First-principles data

Compound  Space group  System  Method  Remark  Result
Si(100)-(2×1), with one OH and one H on each dimer, and every OH on the same side of the row  -  surface Si atom (bonded to 3 Si, and to O of the adsorbate; 1.6 Å below the adsorbate-free surface's top heavy atom) beside reacted Ti(OMe)4 (turned into C4H13O5Ti (with OH from the slab, on Si)), coverage 0.85 per nm²  r2SCAN ΔSCF on r2SCAN+rVV10 geometries  its lab check passed, but had no case like this; the surface is metastable, as it has a lower form; other products may be lower  core-level Si 2p3/2 binding energy (from the vacuum level of the adsorbate-free surface, calibrated to one measured line) 104.66 eV; core-level Si 2p3/2 binding-energy shift (relative to the substrate's own line) 1.09 eV; initial-state part of the Si 2p3/2 shift (relative to the substrate's own line) 0.79 eV; final-state (screening) part of the Si 2p3/2 shift (relative to the substrate's own line) 0.30 eV
amorphous In-Ga-Zn oxide (In:Ga:Zn = 3:2:1)  -  O atom (bonded to 4 In; 3.89 Å from the defect) at interstitial H (charge -1; as H on metal; nearest metals In at 1.8 Å, In at 1.9 Å, In at 2.7 Å, In at 3.0 Å and Zn at 3.2 Å)  r²SCAN  not checked against measurements; a learned potential made the glass; usually not the lowest form at this charge; without the cell's charged background, about 0.2 eV higher per unit of positive charge; with the core hole its sign may differ  initial-state O 1s binding-energy shift (relative to its element's mean in the defect-free film) -0.21 eV; initial-state O 1s binding-energy shift (relative to the same atom without the defect) -0.36 eV
hydroxylated (101) face of α-cristobalite SiO2 with 4.9 OH nm⁻² present as single silanols  -  band of the bend of CH bonded to two C and Ru (mixed with the C-C stretch of CH bonded to two C and Ru; the 2nd highest in wavenumber of 3 such; 3 modes per cell) at the reacting site before the step O-Ru(EtCp)* + N2H4 → O-Ru(NHNH2)* + EtCpH (earlier: Ru(EtCp)(dmpd) binds at O-H and loses dmpd as Hdmpd; dmpd = 2,4-dimethylpentadienyl), in-plane cell area of 1.6 nm²  r2SCAN+rVV10  not checked against measurements  infrared intensity (per cell, field normal to the surface) 49 km/mol
bimolecular gas-phase exchange TaBr5 + BCl3 → TaBr4Cl + BBrCl2  -  -  r2SCAN-D4//ωB97X-D3(BJ)  not checked against measurements  transition-state enthalpy at 298 K (relative to the separated reactants, singlet path, step 2 of 2) 14.3 kJ/mol
the reaction Pt(acac)2(g) + 4 chd(g) → Pt(s) + 2 Hacac(g) + 4 C6H6(g) + 3 H2(g)  -  Hacac: acetylacetone (enol), acac: acetylacetonate, chd: 1,3-cyclohexadiene  CCSD(T) with measured sublimation enthalpies  -  reaction enthalpy at 298 K -2.57 eV
non-crystalline In-Ga oxide of metal composition In:Ga = 1:5  -  O atom (bonded to 2 Ga at 1.78 Å), pristine, quenched model 6  r2SCAN with semicore states  such values missed their lab check; a learned potential made the glass  quadrupole coupling C_Q of ¹⁷O -5.79 MHz
aqueous-phase scission of the silicon–oxygen bond in Si(OH)3-OSi(OH)2F (a molecular model for SiO2) by the F⁻ ion  -  extra explicit waters: 3, etchant: 1 M, mechanism: associative  ωB97M-V/C-PCM//B3LYP-D4  this method missed its lab check  Gibbs energy of the reactant complex relative to the separated reactants (25 °C) -15.3 kJ/mol; Gibbs energy of the first transition state relative to the separated reactants (Si-F forms, 25 °C) 19.1 kJ/mol; Gibbs energy of the intermediate relative to the separated reactants (adduct, 25 °C) -4.1 kJ/mol; Gibbs energy of the second transition state relative to the separated reactants (Si-O breaks, 25 °C) 31.1 kJ/mol; Gibbs energy of the product complex relative to the separated reactants (25 °C) 12.3 kJ/mol
germanium (110) surface, fully hydrogen-terminated with one H per top Ge atom, after adsorbing 8.8 H per nm²  -  removal of one surface atom as GeH4(g), surface area of 1.36 nm² per cell  RPBE//r2SCAN+rVV10  not checked against measurements; a rebuilt layer, which a real surface needn't reach; an upper bound  removal energy (at the easiest site found, with any ligands taken from the surface) 0.55 eV
interstitial H in amorphous In-Si oxide (In:Si = 5:1)  -  -  HSE  a learned potential made the glass; probably too shallow; leaves out levels buried in the valence band  standard deviation over sites of the filled Kohn-Sham level of H (charge -1) 0.23 eV
amorphous MgAl2O4  -  one H2O molecule, at one cell's lowest site, centred 2.02 Å from the nearest atom of the undisturbed glass, closest contact H to O 1.50 Å, at rest  r2SCAN+rVV10  a learned potential made the glass; bonds of the glass change; for the intact gas, which may also react with the glass  Bader charge of the molecule -0.06 e; longest bond length in the molecule 1.031 Å; largest displacement of an atom of the glass 0.43 Å; strain energy of the glass 0.60 eV
CH3OH* dissociation to CH2OH* + H* on PF3/Ru(0001) with 2.9 PF3 species/nm²  -  in-plane cell area 1.02 nm²  rev-vdW-DF2  -  C-H distance in the transition state (breaking bond) 1.52 Å; magnitude of the transition state's imaginary frequency (rigid slab) 949 cm-1; net Bader charge on the adsorbate in the transition state -0.05 e; zero-point correction to the forward barrier -0.17 eV
bixbyite In2O3  Ia-3  N on O's site next to N on O's site, charge +2, spin 1, about C2 symmetry, nucleus: O with 4 In at 2.16 to 2.23 Å, 2.83 Å from the atom with the most spin, mean of 2 alike  PBEsol on HSE06 geometries  -  isotropic ¹⁷O hyperfine coupling a -7.38 MHz; axial ¹⁷O hyperfine coupling b (A∥ = a + 2b) -1.58 MHz; quadrupole coupling eQVzz/h of ¹⁷O 1.03 MHz; net spin on the atom (in its Voronoi cell) 0.032 electrons
non-crystalline Ga-Zn oxide of metal composition Ga:Zn = 1:1  -  O atom (bonded to 1 Ga and 3 Zn at 1.78 to 2.10 Å), pristine, quenched model 6  LAK on r2SCAN geometries  such values missed their lab check; a learned potential made the glass  quadrupole coupling C_Q of ¹⁷O -2.29 MHz
amorphous In-Ga-Zn oxide (In:Ga:Zn = 5:1:3)  -  O atom (bonded to 1 In and 3 Zn; 3.35 Å from the defect) at interstitial H (charge +1; as a hydroxyl; nearest metals In at 2.5 Å, In at 2.6 Å, Zn at 2.6 Å, In at 2.7 Å and Zn at 2.7 Å)  HSE06 on r2SCAN geometries  such values missed their lab check; a learned potential made the glass  quadrupole coupling C_Q of ¹⁷O 2.96 MHz
wurtzite AlN  P63mc  Ge on Al's site next to Ti on Al's site, charge -1, spin 1/2, about Cs symmetry, nucleus: Ti with 4 N at 1.88 to 2.20 Å and 1 Ge at 2.62 Å, part of the defect and with the most spin  PBEsol on HSE06 geometries  transition-metal guests' couplings missed their lab check; much of the isotropic part may be the PAW potential's error; the orbital term is left out, and may be large  isotropic ⁴⁷Ti hyperfine coupling a 24.0 MHz
β-phase Si3N4 (10-10) surface functionalized with NH2 at 4.5 groups/nm² and NH at 4.5 groups/nm²  -  etch step (*N)3Si(OH) + H2O(g) → (*N)2Si(OH)2 + *NH (H2O breaking the Si-N back bond, with a neighbouring group of the surface as the proton's relay), simulation cell of 1.32 nm²  HSE06-D3(BJ)//r2SCAN+rVV10 with a CCSD(T) cluster correction  not checked against measurements  adsorption energy before reaction (negative if bound) -0.58 eV; reaction energy (from the separated reactants to the product) -0.14 eV
Ga_As point defect near the interface of a coherent In0.5Ga0.5As epilayer on InP(001)  -  9.6 Å deep in In0.5Ga0.5As from interface 2, site coordinated by 2 Ga and 2 In  HISS  one site in one model; one charge is only metastable; the same calculation in HSE06 missed its lab check  transition level above valence band of In0.5Ga0.5As (-1/-2) 0.93 eV
beta-SiC  -  defect pair of B replacing Si and a C-on-Si antisite, 3C polytype, charge +1, Cs symmetry, atom: the defect's B, with 3 C as neighbours  r²SCAN  the structure may be metastable in r2SCAN  single-atom (Einstein) wavenumber (stiffest axis, with all other atoms held) 753 cm-1; single-atom (Einstein) wavenumber (middle axis, with all other atoms held) 747 cm-1; single-atom (Einstein) wavenumber (softest axis, with all other atoms held) 598 cm-1
amorphous In-Ga-Zn-O (In:Ga:Zn = 1:4:1)  -  Zn atom (bonded to 4 O at 1.89 to 2.22 Å), pristine, quenched model 5  r2SCAN with semicore states  such values missed their lab check; a learned potential made the glass  quadrupole coupling C_Q of ⁶⁷Zn 42.8 MHz
pristine m-WO3(001) after substitution of S for 2.8 O/nm²  -  surface area of 1.08 nm² per cell  rev-vdW-DF2//r2SCAN+rVV10  -  shift of the vacuum level from the unmodified surface (against the potential deep in the slab) -0.65 eV
rhenium diffusion along the Σ9 (114)[1-10] symmetric tilt grain boundary in bcc Mo  -  -  GGA-PBEsol  the same calculation in r2SCAN missed its lab check  migration barrier of the Re interstitial or interstitialcy (along [1-10]) 1.06 eV; migration barrier of the Re interstitial or interstitialcy (along [22-1]) 1.18 eV
CH3O adsorbed on Si/Ti-terminated Ti5Si3(0001)  -  in-plane cell area 1.44 nm²  rev-vdW-DF2  not checked against measurements; the program warned about an electronic state  mean formation energy per adsorbate (0.7 per nm², against CH4(g), H2O(g) and H2(g)) -1.49 eV; mean formation energy per adsorbate (2.8 per nm², against CH4(g), H2O(g) and H2(g)) -1.14 eV; mean formation energy per adsorbate (3.5 per nm², against CH4(g), H2O(g) and H2(g)) -0.96 eV; mean formation energy per adsorbate (4.2 per nm², against CH4(g), H2O(g) and H2(g)) -0.84 eV; mean formation energy per adsorbate (5.6 per nm², against CH4(g), H2O(g) and H2(g)) -0.66 eV
monoclinic HfO2  -  defect pair of Y replacing Hf and the F interstitial, charge -2, atom: Y with 7 O at 2.19 to 2.42 Å and 1 F at 2.43 Å, part of the defect  r²SCAN  -  Bader charge of Y (ground state) 2.24 e
amorphous Ga2O3  -  O atom (bonded to 3 Ga; 3.75 Å from the defect) at interstitial H (charge -1; as H on metal; nearest metals Ga at 1.5 Å, Ga at 2.4 Å, Ga at 3.1 Å, Ga at 3.2 Å and Ga at 3.3 Å)  r²SCAN  not checked against measurements; a learned potential made the glass; usually not the lowest form at this charge; without the cell's charged background, about 0.2 eV higher per unit of positive charge; with the core hole its sign may differ  initial-state O 1s binding-energy shift (relative to its element's mean in the defect-free film) 0.12 eV; initial-state O 1s binding-energy shift (relative to the same atom without the defect) -0.32 eV
gaseous CoCl2(NMe3)  -  name: dichloro(trimethylamine)cobalt  binary-encounter-Bethe (BEB) theory on G0W0 levels//ωB97X-D3(BJ)  not checked against measurements  peak total electron-impact ionization cross section 20.7 Å²; electron energy at the peak of the ionization cross section 80 eV
hydrogen interstitial (H_i) in the vicinity of the bixbyite In2O3(001)–amorphous Al2O3 interface  -  4.9 Å inside a-Al2O3 from interface 2, coordinated by 1 O (q = +1) or 2 Al (q = -1)  HSE  one site in one model; a metastable level; its depth differs with its charge; this method missed its lab check; includes rebonding  vertical level above valence band of bixbyite In2O3 (charge -1 to 0) 0.58 eV; relaxation energy after the vertical transition (charge -1 to 0) 1.75 eV; mass-weighted displacement ΔQ between the charge states (0/-1) 7.3 amu^½ Å
MoC  No. 187  Ag diffusion via vacancies, substitutional on the C site, paired with V_C  r²SCAN  -  Bader charge of Ag (at the transition state) -0.25 e; magnetic moment of Ag (at the transition state) 0 μB; relaxation volume (at the transition state) 16.0 Å³; shortest Ag-C distance (at the transition state) 2.06 Å; shortest Ag-Mo distance (at the transition state) 2.33 Å
Si diffusion along the Σ5 (001) twist grain boundary in fcc Rh  -  -  GGA-PBEsol  the same calculation in r2SCAN missed its lab check  migration barrier of the pair of substitutional Si and a vacancy on Rh sites (along [310]) 0.74 eV; migration barrier of the pair of substitutional Si and a vacancy on Rh sites (along [-130]) 0.72 eV; migration barrier of the Si interstitial or interstitialcy (along [310]) 1.62 eV; migration barrier of the Si interstitial or interstitialcy (along [-130]) 1.62 eV
non-crystalline InGaZnO4 formed by cooling at 270 kelvin per picosecond  -  O atom (bonded to 1 In, 1 Ga and 2 Zn; 2.62 Å from the defect) at an O vacancy with one H 4.0 Å away (charge +1; as H on metal; the missing O was bonded to 1 In and 2 Zn; the metals nearest to the vacant site are Zn at 1.8 Å, In at 2.2 Å, Zn at 2.3 Å, In at 2.8 Å and Ga at 3.1 Å)  HSE06 on r2SCAN geometries  such values missed their lab check; a learned potential made the glass; includes a lasting rearrangement of the glass; the sign means little, as η is near 1  quadrupole coupling C_Q of ¹⁷O -3.42 MHz
rutile TiO2  No. 136  Ag replacing Ti, charge -2, spin 1/2, about C2h symmetry, nucleus: Ti with 6 O at 1.81 to 2.03 Å, 2.95 Å from the atom with the most spin, mean of 2 alike  PBEsol on HSE06 geometries  -  net spin on the atom (in its Voronoi cell) -0.005 electrons
rutile SnO2  -  defect pair of F replacing O and Zn replacing Sn, charge 0, spin 1/2, about Cs symmetry, nucleus: Sn with 6 O at 1.99 to 2.16 Å, 2.16 Å from the atom with the most spin  DD-PBE0 on HSE06 geometries  the isotropic part lacks core polarization  isotropic ¹¹⁹Sn hyperfine coupling a 123 MHz; axial ¹¹⁹Sn hyperfine coupling b (A∥ = a + 2b) 6.32 MHz
amorphous In-Ga-Zn-O (In:Ga:Zn = 2:1:2)  -  In atom (bonded to 5 O; to 6 O without the defect; 2.28 Å from the defect) at an O vacancy (charge +2; the missing O was bonded to 2 In and 1 Zn; nearest metals In at 2.3 Å, Zn at 2.6 Å, Zn at 2.8 Å, In at 2.9 Å and Zn at 3.2 Å)  LAK on r2SCAN geometries  such values missed their lab check, which had only other elements; a learned potential made the glass  quadrupole coupling C_Q of ¹¹⁵In 241 MHz